{"formula": "magnesium pyrovanadate", "sg": "C2/m", "case": "F_{O} defect (4-fold site), 1 in every 21 substituted", "xc": "r2SCAN", "net spin moment of the cell [μB]": 1, "largest spin moment on one atom [μB]": 0.706}